Task: estimate the HSE06 result for a Mg_Hf-C_O pair in m-HfO2 (charge +1, spin 1/2, on the O site with 3 Hf at a mean 2.08 Å, about C1 symmetry, nucleus: O with 4 Hf at 2.12 to 2.27 Å and 1 O at 2.42 Å, 2.47 Å from the atom with the most spin).
Answer: principal ¹⁷O hyperfine value (smallest in size) -6.65 MHz, principal ¹⁷O hyperfine value (middle in size) -6.86 MHz, principal ¹⁷O hyperfine value (largest in size) -15.6 MHz and core-polarization part of the isotropic ¹⁷O hyperfine coupling 1.77 MHz

Q: What does r2SCAN + Kubo-Greenwood on PBEsol geometries give for randomly distributed substitutional Zr on Sc sites in ScAl3 (No. 221) (2.9 per 100 lattice sites, or 12% of the Sc sites, atoms at rest, averaged over directions) (remark: over 15% unsure, as the sampled cells differ; the extrapolation to zero broadening is over 20% unsure)?
A: The residual resistivity is 4.3 μΩ cm and the residual resistivity per defect concentration is 1.5 μΩ cm per % of sites.

Task: estimate the r2SCAN+rVV10 result for a C atom (in a molecule with no bond to the surface; bonded to 2 H, C and Ru; one of 2 alike) of intact adsorbed tricarbonyl(2,3-dimethylbutadiene)ruthenium on amorphous Al2O3 with 7.2 OH per nm² (coverage 0.90 per nm²) (remark: one small patch, and a learned potential made the glass; the surface is metastable, as it has a lower form).
Answer: shortest bond length C-H 1.08 Å, longest bond length C-H 1.09 Å, bond length C-C 1.44 Å, bond length C-Ru 2.21 Å and height above the adsorbate-free surface's top heavy atom 0.8 Å

Task: estimate the PBEsol on HSE06 geometries result for the Ru_Sn defect in rutile SnO2 (No. 136) (charge 0, spin 1, about D2h symmetry, nucleus: Sn with 6 O at 2.06 to 2.07 Å, 3.19 Å from the atom with the most spin, mean of 2 alike).
Answer: net spin on the atom (in its Voronoi cell) -0.006 electrons

Q: What does r2SCAN+rVV10//rev-vdW-DF2 give for breakdown of IrH(PF3)4* into IrH(PF3)3* and PF3* on an Ir(111) surface carrying a preadsorbed O layer of 5.0 atoms per nm² (1.61 nm² cell) (remark: the same calculation in rev-vdW-DF2 missed its lab check on clean surfaces' barriers; the saddle is mainly another motion than the bond's breaking)?
A: The activation barrier from the adsorbed reactant is 0.53 eV.

Task: estimate the binary-encounter-Bethe (BEB) theory on G0W0 levels//ωB97X-D3(BJ) result for gaseous InH(NH2)2 (name: diamidohydridoindium) (remark: this method missed its lab check).
Answer: peak total electron-impact ionization cross section 10.7 Å²

Q: What does harmonic transition-state theory on r2SCAN+rVV10//rev-vdW-DF2 give for cyclo[C(CH3)(NCH3)N(CH3)SiH2](ads) → cyclo[C(CH3)(NCH3)N(CH3)SiH](ads) + H(ads) on Ni/Si-terminated NiSi(010), axes ordered b < a < c (remark: the same calculation in rev-vdW-DF2 missed its lab check on barriers; no saddle, as the path falls straight to the products)?
A: The log10 of the backward rate constant in s⁻¹ (300 °C, per site at unit coverages) is 6.4.

Q: What does HSE06 ΔSCF give for an O atom (bonded to 1 H at 0.96 Å, 1 In at 2.23 Å and 2 Hf at 2.42 to 2.43 Å; bonded to the added H; 0.6 Å into the amorphous InGaZnO4 from the interface) at interstitial H (charge +1; 1.0 Å into the amorphous InGaZnO4 from the interface) in a stack of a-HfO2 on a-InGaZnO4 (remark: atoms' shifts narrowly missed their lab check; one small model of the interface)?
A: The core-level O 1s binding-energy shift (relative to the mean line inside the amorphous InGaZnO4 without the defect) is 0.96 eV.

Q: What does r2SCAN give for an O atom (bonded to 4 In; 2.46 Å from the defect) at an O vacancy holding one H (charge +1; as H on metal; the missing O was bonded to 3 In and 1 Zn; nearest metals In at 2.2 Å, In at 2.3 Å, Zn at 2.7 Å, In at 2.7 Å and Zn at 3.6 Å) in amorphous In-Ga-Zn oxide (In:Ga:Zn = 10:1:1) (remark: not checked against measurements; a learned potential made the glass; without the cell's charged background, about 0.2 eV higher per unit of positive charge; with the core hole its sign may differ)?
A: The initial-state O 1s binding-energy shift (relative to its element's mean in the defect-free film) is 0.68 eV and the initial-state O 1s binding-energy shift (relative to the same atom without the defect) is 0.04 eV.

Task: estimate the r2SCAN+rVV10 result for the reaction C(CH3)3* → H* + CH2C(CH3)2(g) (β-hydride elimination; the group's β H atom goes to the As atom that bore the alkyl) at the two atoms of one dimer (As-C(CH3)3 and bare As) on otherwise clean GaAs(001)-β2(2×4) (the dimer is a top one, 2.55 nm² cell) (remark: other bonds change too; the surface rearranged as it relaxed).
Answer: zero-point correction to the reaction energy (to the separated products) -0.19 eV

Task: estimate the r2SCAN result for an Zn atom inserted into amorphous MgSiO3 (charge +1, mean over cells' lowest sites) (remark: a learned potential made the glass).
Answer: Bader charge of Zn 0.79 e and net spin moment 1 μB

Task: estimate the r2SCAN result for interstitial H near the Si(001)/Si3N4 interface (1.5 Å into the amorphous Si3N4 from interface 2, bonded to 1 N at charge +1, bonded to 1 Si at charge -1) (remark: one site in one model; shallow levels aren't counted).
Answer: stable charge across the gap of Si 1 e

Q: What does HSE06 ΔSCF on r2SCAN+rVV10 geometries give for a surface O atom (bonded to 2 La, and to Zr of the adsorbate; 0.2 Å below the adsorbate-free surface's top heavy atom) beside the adsorbed product of the step O-H* + Zr(NEtMe)4 → O-Zr(NEtMe)3* + HNEtMe on hydroxylated (0001) surface of hexagonal La2O3 with 10.0 OH groups per nm² (coverage 0.83 per nm²) (remark: its lab check passed, but had no case like this; one of several forms of this termination; the surface is metastable, as it has a lower form; the substrate's O line converged slowly; the product may have lower forms; a little less sure, as it converged slowly)?
A: The core-level O 1s binding-energy shift (relative to the substrate's own line) is 0.65 eV.

Q: What does r2SCAN+rVV10//rev-vdW-DF2 give for the reaction SiH3CH3* → SiH2CH3* + H* on Si-terminated MnP-type RhSi(011) (axes b < a < c) precovered with 4.4 PF3 per nm² (1.58 nm² cell) (remark: the same calculation in rev-vdW-DF2 missed its lab check on clean surfaces' barriers; the top lies below the separated reactants or products)?
A: The activation barrier from the adsorbed reactant is -0.05 eV and the reverse activation barrier from the separately adsorbed products is 0.75 eV.

Q: What does rev-vdW-DF2 give for CHCCC* on Al/Ru-terminated RuAl(110)?
A: The net Bader charge on the adsorbate is -1.86 e, the work function change on adsorption (one adsorbate per 1.01 nm²) is -0.04 eV and the highest harmonic wavenumber of the adsorbate is 2915 cm-1.

Task: estimate the HSE06 result for a Si_Y-Ge_Y pair in bixbyite Y2O3 (charge +1, spin 1/2, on the Y site with 6 O at a mean 2.28 Å and the Y site with 6 O at a mean 2.28 Å, about C1 symmetry, nucleus: O with 1 Ge at 1.85 Å and 3 Y at 2.36 to 2.48 Å, 1.85 Å from the atom with the most spin) (remark: this charge is never the stable one).
Answer: isotropic ¹⁷O hyperfine coupling a -29.3 MHz, axial ¹⁷O hyperfine coupling b (A∥ = a + 2b) -9.27 MHz, quadrupole coupling eQVzz/h of ¹⁷O -4.96 MHz, field-gradient asymmetry η 0.14, net spin on the atom (in its Voronoi cell) 0.056 electrons and net s spin on the atom (in its PAW sphere) 0.004 electrons